DFT results

Crystal, Space group, System, Method, N(E) within ~0.4 eV of E_F [states/eV per atom]
ordered Ba0.25Sr0.75, "Fm-3m, no. 225", "V_Ba[0], cell size N_atoms = 32", DFT-r2SCAN, 1.405